Simulation summary

| crystal | space group | method | result |
|---|---|---|---|
| NaCa2TcN4 | Pmn21 | r²SCAN | energy above hull 0.0 meV/atom; cohesive energy 4.64 eV/atom; density 3.32 g/cm³ |
| PtNi3Mg3O8 | R-3m, no. 166 | r2SCAN+U | electron density of states mass 1.8 m_e; effective density of conduction states at 300 K 6.1e+19 per cm³; distance to the next conduction band of its spin 0.55 eV; hole mass 2.8 m_e; hole density of states mass 6.2 m_e; effective density of valence states at 300 K 3.9e+20 per cm³ |
| TlSe-type InTlTe2 | - | r2SCAN+rVV10 | field gradient Vzz (Tl) 2.53 ×10²¹ V/m²; field gradient's asymmetry (Tl) 0.00; field gradient Vzz (In) -1.54 ×10²¹ V/m²; field gradient's asymmetry (In) 0.00; quadrupole coupling size (In) 28.7 MHz; highest NQR line (In) 4.78 MHz |
| ZnAu4Mg2Y | R-3m, no. 166 | r²SCAN | volume 19 Å³ per atom |